Computed values

Task: estimate the HSE06 result for the Zr–Ti complex (Zr_Hf–Ti_Hf) in ferroelectric orthorhombic hafnium(IV) oxide (charge -2, spin 1, about C1 symmetry, nucleus: O with 1 Zr at 2.03 Å, 1 Hf at 2.04 Å and 1 Ti at 2.15 Å, 2.15 Å from the atom with the most spin) (remark: the electron may be partly the host's own).
Answer: isotropic ¹⁷O hyperfine coupling a 3.80 MHz, axial ¹⁷O hyperfine coupling b (A∥ = a + 2b) -0.27 MHz, net spin on the atom (in its Voronoi cell) 0.033 electrons, net s spin on the atom (in its PAW sphere) -0.001 electrons and net p spin on the atom (in its PAW sphere) -0.005 electrons